r2SCAN predicts that InBa2NbO6 (P4/mmm) (remark: doubtful: it includes the strain energy of another functional's geometry) has a formation energy from the elements of -2.82 eV per atom. r2SCAN+rVV10 predicts that WMo3Se12 (Pm) (remark: doubtful: it includes the strain energy of another functional's geometry) has a formation energy from the elements of -0.11 eV per atom. PBE gives CdZn5O6 (P3m1) a formation energy from the elements of -1.34 eV per atom. PBE gives HfTiFe4 (P-3m1) a formation energy from the elements of -0.31 eV per atom. PBE predicts that Al7Te10 (R32) has a formation energy from the elements of -0.44 eV per atom. PBEsol predicts that Nb2MnCo3 (P63/mmc) has a formation energy from the elements of -0.22 eV per atom. revPBE predicts that Pt2PdRuSi4 (Pm) has a formation energy from the elements of -0.62 eV per atom. PET-MAD-S 1.6+D3(BJ) (machine-learned potential) predicts that In4Se3S (P3m1) has a formation energy from the elements of -0.69 eV per atom. r2SCAN+rVV10 gives Co4AgCu3 (I4/mmm) (remark: doubtful: it includes the strain energy of another functional's geometry) a formation energy from the elements of 0.24 eV per atom. optB88-vdW gives Mg6SSe5 (R3) a formation energy from the elements of -1.45 eV per atom. r2SCAN gives ErZrC2 (R-3m) a formation energy from the elements of -0.74 eV per atom. PBE predicts that CuSe (Fm-3m) has a formation energy from the elements of -0.06 eV per atom. In the lab, CuSe (P63/mmc) shows a formation enthalpy of -39.5 kJ/mol (298 K).